Simulation summary

Zr_Mo defect in a free-standing 2H-MoTe2 monolayer by HSE06 (remark: a lower bound, as the guest's own compounds aren't counted; not checked against measurements) -> uncharged-defect formation energy (Mo-rich, μ_Zr from bulk hcp Zr) -1.03 eV, uncharged-defect formation energy (Te-rich, μ_Zr from bulk hcp Zr) -2.03 eV
splitting of surface-bound SiO into adsorbed oxygen and silicon atoms on Ru(0001) by rev-vdW-DF2 (remark: this method missed its lab check) -> forward activation barrier from the adsorbed reactant 0.57 eV, transition-state level on the energy profile, with the gas-phase reactant as zero -2.21 eV
α-cristobalite SiO2(101) with 4.9 single silanols per nm², C atom (in C12H30HfN3; bonded to 3 H and C; one of 6 alike) of the adsorbed product of the step O-H* + Hf(NEt2)4 → O-Hf(NEt2)3* + HNEt2, coverage 0.61 per nm² by HSE06 ΔSCF on r²SCAN+rVV10 geometries (remark: its lab check passed, but had no case like this; the product may have lower forms) -> C 1s BE (vs. E_vac of the adsorbate-free surface, one-point calibration to experiment) 289.83 eV
beta-silicon nitride (P63/m, #176), antisite Si on the N sublattice, N site with 3 Si ligands, mean bond length 1.74 Å, net spin moment 1 μB when the charge is 0 and 0 μB when it is -1, metastable geometry at charge 0 by HISS (remark: one charge is never the lowest (negative U); such values missed their lab check) -> photon energy of vertical emission on electron capture at charge 0, if radiative 2.28 eV, vertical electron photoionization energy of the defect in charge state -1 4.50 eV, vertical PL energy, valence band hole captured by the defect at q = -1 2.12 eV, vertical absorption energy for exciting a valence band electron to the defect at charge 0 4.35 eV